Within hybrid DFT (HSE06), Cr on Ge's site in diamond-cubic Ge (space group Fd-3m) (at the measured lattice, charge 0, spin 1, about Td symmetry) (remark: may be spin-contaminated) is found to have a net spin on all the Cr atoms of 3.57 electrons and a net spin on all the Ge atoms of -1.57 electrons.

Within hybrid DFT (HSE06), Cr_Ti in tetragonal strontium titanium oxide (q = -1, S = 3/2, approximately C1 symmetry) (remark: some of the distortion may be the host's own; its structure isn't quite that of the measured centre) is found to have a net spin on all the Cr atoms of 2.76 electrons, a net spin on all the O atoms of 0.16 electrons, a net spin on all the Sr atoms of 0.01 electrons and a net spin on all the Ti atoms of 0.07 electrons.

Within hybrid DFT (HSE06), Cr_Ga in wurtzite gallium(III) nitride (space group P63mc) (-1 charge state, spin-2, near-C_3v symmetry) is found to have a net spin on all the Cr atoms of 3.61 electrons, a net spin on all the Ga atoms of 0.15 electrons and a net spin on all the N atoms of 0.23 electrons.